First-principles data

gas-phase reaction SnH3(NiPr2) → SnH4 + iPrN=CMe2 by ωB97M(2)//PBE0-D3(BJ) (remark: not checked against measurements) → reaction enthalpy at 298 K 52.6 kJ/mol
gas-phase protolysis Ru(EtCp)2 + HCOOH → Ru(EtCp)(HCOO) + EtCpH, EtCpH: 1-ethylcyclopentadiene by PW6B95-D3(BJ)//ωB97X-D3(BJ) (remark: the same calculation in ωB97M-V missed its lab check on transition metals' reaction enthalpies) → enthalpy of reaction at 298 K 197.6 kJ/mol
gas-phase reaction Ir(MeCp)(chd) + NH3 → Ir(NH2)(chd) + MeCpH, chd: 1,3-cyclohexadiene by ωB97M(2)//PBE0-D3(BJ) (remark: not checked against measurements) → reaction enthalpy at 298 K 216.6 kJ/mol
gas-phase reaction Al(CH3CH(CH2)CH3)2(Me-amd) → Al(CH3CH(CH2)CH3)(Me-amd)(CH3) + CH3CHCH2, Me-amd: N,N'-dimethylacetamidinate by rev-vdW-DF2//PBE0-D3(BJ) (remark: the same calculation in ωB97M-V missed its lab check) → reaction enthalpy at 298 K 74.6 kJ/mol
gas-phase reaction Al(CH2CHCH2)Cl2 → Al(CH2CHCH2)Cl + Cl by optB88-vdW//PBE0-D3(BJ) (remark: not checked against measurements) → reaction enthalpy at 298 K 456.6 kJ/mol
the gas-phase oxidative addition PtCl2(CO) + CH4 → PtH(CH3)Cl2(CO) by PW6B95-D3(BJ)//ωB97X-D3(BJ) (remark: the same calculation in ωB97M-V missed its lab check on transition metals' reaction enthalpies; a species has a lower, rearranged form) → enthalpy of reaction at 298 K 47.7 kJ/mol
gas-phase reaction CHICO → CHI + CO by PBE0-D3(BJ) (remark: not checked against measurements; a ground state's spin is unsure) → reaction enthalpy at 298 K 310.5 kJ/mol, reaction entropy ΔS at T = 298 K and p = 1 bar 148 J/(mol K)
gas-phase reaction SiH3(NiPr2) + NH3 → SiH2(NH2)(NiPr2) + H2 by CCSD(T)//PBE0-D3(BJ) → reaction enthalpy at 298 K -53.4 kJ/mol
exchange reaction IrF6(g) + SiH2Cl2(g) → IrClF5(g) + SiH2ClF(g) by r²SCAN-D4//ωB97X-D3(BJ) (remark: not checked against measurements; strong spin-orbit coupling is left out) → enthalpy of reaction at 298 K -78.0 kJ/mol
the gas-phase ligand exchange MoO2Cl2 + Zn(C2H5)2 → MoO2(C2H5)Cl + Zn(C2H5)Cl by PW6B95-D3(BJ)//ωB97X-D3(BJ) (remark: not checked against measurements) → enthalpy of reaction at 298 K -54.5 kJ/mol
gas-phase reaction InF3 + H2S → InF2(SH) + HF by CCSD(T)//PBE0-D3(BJ) (remark: not checked against measurements) → reaction enthalpy at 298 K -53.2 kJ/mol
gas-phase reaction Ru(CH2CHCHCH2)(PhEt) → Ru(CH2CHCHCH2) + PhEt, PhEt: ethylbenzene by ωB97M-V//PBE0-D3(BJ) (remark: not checked against measurements; unsure, as CCSD(T) disagrees) → reaction enthalpy at 298 K 302.2 kJ/mol
exchange reaction SiH(CH3)3(g) + Zn(C2H5)2(g) → SiH(CH2CH3)(CH3)2(g) + Zn(C2H5)(CH3)(g) by CCSD(T)//ωB97X-D3(BJ) (remark: not checked against measurements) → enthalpy of reaction at 298 K -7.6 kJ/mol
gas-phase reaction SeHBr → Se + HBr by ωB97M(2)//PBE0-D3(BJ) (remark: not checked against measurements) → reaction enthalpy at 298 K 159.8 kJ/mol
gas-phase reaction HN(CH3)2 + cyclo[OSiH2OSiH2OSiH2OSiH2] → CH3N(CH3)SiH2OSiH2OSiH2OSiH2OH, second reactant: a molecular model of a siloxane ring of four Si; surface modeled: silica by PBE0-D3(BJ)//ωB97X-D3(BJ) (remark: not checked against measurements) → enthalpy of reaction at 298 K 22.9 kJ/mol
exchange reaction AlF3(g) + BCl3(g) → AlClF2(g) + BCl2F(g) by CCSD(T)//ωB97X-D3(BJ) (remark: not checked against measurements) → enthalpy of reaction at 298 K -33.6 kJ/mol
gas-phase reaction W(NEtMe)6 → WH(NEtMe)5 + MeN=CHMe by ωB97M-V//PBE0-D3(BJ) (remark: not checked against measurements) → reaction enthalpy at 298 K 108.2 kJ/mol, Gibbs free energy of reaction at 298 K and 1 bar 41 kJ/mol, Gibbs free energy of reaction at 500 K and 1 bar -3 kJ/mol, Gibbs free energy of reaction at 700 K and 1 bar -47 kJ/mol
the gas-phase ligand exchange Ta(CH3)3Cl2 + SiH2Cl2 → Ta(CH3)2Cl3 + SiH2ClCH3 by r²SCAN-D4//ωB97X-D3(BJ) (remark: not checked against measurements) → enthalpy of reaction at 298 K -70.4 kJ/mol
gas-phase reaction Ru(C2H5)Cp(CO)2 → RuCp(CO)2 + C2H5 by r²SCAN+rVV10//PBE0-D3(BJ) (remark: not checked against measurements) → reaction enthalpy at 298 K 206.1 kJ/mol
gas-phase reaction TaCl4 → TaCl3 + Cl by ωB97M(2)//PBE0-D3(BJ) (remark: a ground state's spin is unsure) → reaction enthalpy at 298 K 419.8 kJ/mol
the gas-phase reaction In(OtBu)3 + HF → InF(OtBu)2 + tBuOH by r²SCAN-D4//PBE0-D3(BJ) (remark: not checked against measurements) → reaction enthalpy at 298 K -26.5 kJ/mol
gas-phase reaction MoF6 + NH3 → MoF5(NH2) + HF by PBE0-D3(BJ) (remark: not checked against measurements) → reaction enthalpy at 298 K 25.1 kJ/mol, reaction entropy ΔSr (298 K, 1 bar) 10 J/(mol K)
gas-phase formation of MoF5I and HF from MoF6 and HI by protonolysis by CCSD(T)//ωB97X-D3(BJ) (remark: the same calculation in ωB97M-V missed its lab check on transition metals' reaction enthalpies) → enthalpy of reaction at 298 K 27.3 kJ/mol
gas-phase reaction Zr(NEtMe)4 + H2O → Zr(NEtMe)3(OH) + HNEtMe by r²SCAN-D4//PBE0-D3(BJ) (remark: not checked against measurements) → reaction enthalpy at 298 K -68.7 kJ/mol
gas-phase oxidative addition RhCp + HCl → RhHCpCl by r²SCAN-D4//ωB97X-D3(BJ) (remark: the same calculation in ωB97M-V missed its lab check on transition metals' reaction enthalpies) → enthalpy of reaction at 298 K -229.4 kJ/mol
the gas-phase abstraction MoOCl4 + CH3 → MoOCl3 + CH3Cl by CCSD(T)//ωB97X-D3(BJ) (remark: the same calculation in ωB97M-V missed its lab check on transition metals' reaction enthalpies) → enthalpy of reaction at 298 K -149.9 kJ/mol
the gas-phase reaction Al(iPr-amd)(CH3)2 → Al(iPr-amd) + C2H6, iPr-amd: N,N'-diisopropylacetamidinate by ωB97M(2)//PBE0-D3(BJ) (remark: not checked against measurements) → reaction enthalpy at 298 K 185.1 kJ/mol
gas-phase reaction Al(C2H5)2(dmap) → Al(CH3N(CH3)CHCH(CH3)O)(C2H5) + C2H6, dmap: 1-dimethylamino-2-propoxide by r²SCAN+rVV10//PBE0-D3(BJ) (remark: not checked against measurements) → reaction enthalpy at 298 K 153.6 kJ/mol
gas-phase reaction La(OiPr)3 → La(OH)(OiPr)2 + propene by ωB97M(2)//PBE0-D3(BJ) (remark: not checked against measurements) → reaction enthalpy at 298 K 66.8 kJ/mol
gas-phase reaction HfCp2Me2 + H2O → HfCpMe2(OH) + CpH by PBE0-D3(BJ) (remark: not checked against measurements) → reaction enthalpy at 298 K 23.9 kJ/mol, reaction entropy ΔSr (298 K, 1 bar) 57 J/(mol K)
gas-phase ligand exchange Ir(EtCp)(chd) + AlH3 → IrH(chd) + AlH2(EtCp), chd: 1,3-cyclohexadiene by r²SCAN-D4//ωB97X-D3(BJ) (remark: not checked against measurements) → enthalpy of reaction at 298 K 140.9 kJ/mol
the gas-phase protolysis SnCl4 + HCOOH → Sn(HCOO)Cl3 + HCl by PBE0-D3(BJ)//ωB97X-D3(BJ) → enthalpy of reaction at 298 K 36.8 kJ/mol